DFT results

- c-Si, germanium substitutional paired with a nitrogen substitutional (Ge_Si–N_Si), charge 0, spin 1/2, about C3v symmetry, nucleus: Si with 3 Si at 2.34 to 2.35 Å and 1 Ge at 2.37 Å, 2.37 Å from the atom with the most spin, mean of 3 alike: DD-PBE0 on HSE06 geometries (remark: sensitive to the k-mesh) local spin population from Voronoi analysis 0.037 electrons